[r²SCAN+U] BaNi2F6 (P4/m, no. 83): bulk modulus = 90 GPa